Calculated properties

| compound | system | functional | minimum interatomic distance between C of the adsorbed molecule and Mo of the substrate surface [angstrom] | minimum interatomic distance between N of the adsorbed molecule and Mo of the substrate surface [angstrom] | maximum C–C bond elongation in the adsorbed molecule relative to the free molecule [%] | adsorbate net charge from Bader analysis [e] |
|---|---|---|---|---|---|---|
| clean Mo(110) | pyrrole adsorbed, 1.12 nm² cell | r2SCAN+rVV10 | 2.20 | 2.20 | 8 | -1.02 |